According to r²SCAN+rVV10, RaGdCuTe3 [Cmcm] has a normalized first moment of the occupied Te 5s projected density of states about the VBM of -10.81 eV, a Te 5p orbital occupancy per atom of 4.9 and a normalized first moment of the occupied Te 5p projected density of states about the VBM of -2.44 eV.
According to r2SCAN, Pd4InGa3 [R3] has a mean imaginary part of the interband dielectric function from 800 to 2500 nm of 30.
At the r²SCAN+rVV10 level, C24H20N2O6 [P-1] shows a nearest-neighbour H–O distance of 1.01 angstrom, a nearest-neighbour C–H distance of 1.08 angstrom, a nearest-neighbour C–O distance of 1.24 angstrom, a nearest-neighbour C–N distance of 1.34 angstrom and a nearest-neighbour C–C distance of 1.38 angstrom.
At the r²SCAN+U level, BaCrF5 [P212121] shows an average QTAIM charge of Ba of 1.77 e, an average QTAIM charge of Cr of 2.04 e and an average QTAIM charge of F of -0.76 e.
At the r2SCAN level, SrPd3Zn9 [C2/m] shows a N(EF) of 0.37 per eV per atom.
At the r2SCAN level, NaAs [P21/c] shows an electron effective mass m* of 0.37 mₑ.
At the r²SCAN+U level, FeP2O6 [C2/c] shows a magnetic moment of 0.00 μ_B/atom.
According to r²SCAN+rVV10, LaAsO3 [R-3m] has a me* (∥ ab) of 1.0 mₑ and a conduction-band effective mass along c of 0.79 mₑ.
According to r2SCAN, Li2CdGeCl6 [R3] has a DOS effective mass md* of the conduction band of 2.5 mₑ, an effective conduction band density of states (300 K) of 1e+20 cm^-3, an energy separation to the next conduction band of 0.96 eV, an effective mass (holes) of 3.2 mₑ, a hole DOS mass mdh of 9.0 mₑ and a valence band effective density of states Nv at room temperature of 6.8e+20 cm^-3.
At the r2SCAN level, CeMgGa [P-62m] shows a Ga 4p orbital occupancy per atom of 2.8 and a Ga 4p-band center vs. EF (occupied states) of -1.57 eV.
At the r2SCAN level, Mn4GeSiC2 [P-6m2] shows an intraband plasma frequency of 0.92 eV, a root mean square (RMS) electron velocity on the Fermi surface of 2.16 ×10⁵ m/s, a ρ0λ product of 133 ×10⁻¹⁶ Ω m², a lowest plasma frequency ωp of 0.91 eV, a maximum plasma frequency of 0.95 eV and a best-axis ρλ of 116 ×10⁻¹⁶ Ω m².
According to r2SCAN, PtAu2Sn8 [C2/m] has an average volume per atom of 25.2 Å³/atom.